Q: What does HSE06 give for ordered Sr0.5Ca0.5PtO3 (C2/m, #12)?
A: The electron effective mass m* is 1.05 m₀.

Task: estimate the PBEsol result for Au2 I4 K1 Tl1 (I222, #23) (-2.4% biaxial strain in the (010) plane) (remark: doubtful).
Answer: electron effective mass m* 0.79 m₀

Task: estimate the HSE06+D3 result for ZnAl2Se4 (R-3m) (remark: doubtful).
Answer: electron effective mass m* 0.38 m₀

Task: estimate the PBEsol result for Be1 Mg4 Se3 Te2 (Imm2, #44).
Answer: electron effective mass m* 0.20 m₀

Task: estimate the PBEsol result for ordered Sn2.5Si0.5N4 (R-3m, #166).
Answer: electron effective mass m* 0.13 m₀

Q: What does PBEsol give for Ag1 Al2 Cu1 O4 (P-6m2, #187)?
A: The electron effective mass m* is 0.70 m₀.

Q: What does PBEsol give for ordered Mg0.25Zn0.75S0.5Se0.5 (Fmm2, #42)?
A: The electron effective mass m* is 0.15 m₀.

Task: estimate the mBJ result for K1 S2 Se2 Si1 Y1 (P2_1, #4) (remark: doubtful).
Answer: electron effective mass m* 1.60 m₀

Q: What does LDA give for C18H24N2O4 (P-1, #2) (at 2 GPa) (remark: doubtful)?
A: The electron effective mass m* is 1.04 m₀.

Task: estimate the r2SCAN+D3(BJ) result for C2H7N3O2 (P-1, #2) (+2.4% biaxial strain in the (010) plane).
Answer: electron effective mass m* 3.27 m₀

Q: What does rVV10 give for GeCl4 (germanium(IV) chloride) (I-42m, #121) (at 6 GPa) (remark: doubtful)?
A: The electron effective mass m* is 0.90 m₀.

Task: estimate the PBEsol result for LiVRhTl (F-43m) (on the lattice of LiTaRhTl).
Answer: electron effective mass m* 0.61 m₀

Q: What does PBEsol give for HgAl4As4Se (R3m) (on the lattice of HgGa4As4Se)?
A: The electron effective mass m* is 0.09 m₀.

Q: What does TASK give for COS (carbon oxysulfide) (R3m, #160) (remark: doubtful)?
A: The electron effective mass m* is 3.11 m₀.

Q: What does HSE06+D3 give for In2GaSe2S (P3m1)?
A: The electron effective mass m* is 0.16 m₀.

Task: estimate the LDA result for Hg1 S3 Zn2 (P1, #1).
Answer: electron effective mass m* 0.19 m₀

Task: estimate the HSE06 result for Ag3 Nb1 S3 Se1 (R3m, #160).
Answer: electron effective mass m* 1.24 m₀

Task: estimate the WC result for PbZrO3 (PZO) (Amm2, #38).
Answer: electron effective mass m* 0.34 m₀

Task: estimate the GLLB-SC result for C4H4O2 (P-1, #2) (at 1 GPa) (remark: doubtful).
Answer: electron effective mass m* 3.68 m₀

Task: estimate the r2SCAN+rVV10 result for Hf3TiO8 (R-3m) (at 15 GPa).
Answer: electron effective mass m* 2.42 m₀

Task: estimate the r2SCAN result for Ca4SbAsBr2 (I-4m2).
Answer: electron effective mass m* 0.42 m₀

Task: estimate the r2SCAN result for Cd3 Ge1 S3 Te1 (Amm2, #38) (-4.5% biaxial strain in the (001) plane).
Answer: electron effective mass m* 0.34 m₀

Measurements on WO3 (P21/c) find an electron mass of 0.9 m_e (298 K, approximate value).
Q: What does PBEsol give for WO3 (P-421m) (remark: doubtful)?
A: The electron effective mass m* is 0.35 m₀.

Q: What does LAK give for Hf1 O8 Sn3 (C222, #21)?
A: The electron effective mass m* is 0.34 m₀.